Simulation summary

formula & symmetry & system & theory & result \\
\hline
Fe₃Co₄Ni₂Si₃ (iron cobalt nickel silicide) & #164 & - & r2SCAN meta-GGA & density of states within about 0.4 eV of the Fermi energy 0.477 states/eV per atom; DOS spin polarization near E_F -34.56 %; max. atomic spin moment m_s 3.073 μ_B \\
Li2MgTl & Fm-3m & - & DFT (PBEsol) & minimum optical phonon frequency ω_min at the Γ point (imaginary modes negative) 133.8 cm-1 \\
CaSc2Si2O8 & P-3c1 & -2.4% biaxial strain in the (0001) plane, other dimensions held & DFT (PBE) & mean nearest-neighbor separation 1.733 Å; minimum first-shell distance around Ca 2.362 Å; maximum distance from Ca to its first-shell neighbors 2.362 Å \\
ScIn₂AlN₄ (scandium indium aluminum nitride) & #5 & - & PBE0 & computed VBM–CBM gap 3.23 eV \\